Calculated properties

Compound  Space group  System  Functional  Remark  Result
La3YO6  R-3  Zr on Y's site, site 3a at 0 0 0  r2SCAN with HSE06 band edges  further charges may be stable  zero-phonon line energy E_ZPL for capture of a hole by the defect with charge 0 4.91 eV; relaxation energy for hole capture in charge state 0 0.91 eV; average phonon energy ⟨ħω⟩ for hole trapping at a defect of charge 0 64 meV; Huang–Rhys factor (lower bound) for hole capture in the 0 charge state 14.1; classical hole capture barrier from the configuration coordinate diagram (initial charge 0) 4.42 eV; PL band maximum ħω_max for radiative capture of a VBM hole in charge state 0 4.00 eV
YScGeO5  C2/c  (100) surface, ending in O over O and YScGeO, from the bulk band edges  HSE06  -  electron affinity (EA) 2.44 eV
YCuOSe  P4/nmm  Y on Cu's site  r2SCAN with HSE06 band edges  -  free-to-bound emission linewidth at 300 K (hole capture in charge state +1) 0.37 eV
K3Ho(PO4)2  P21/m  (001) surface, ending in O over K, from the bulk band edges  r2SCAN  4f levels left out  electron affinity (EA) -1.35 eV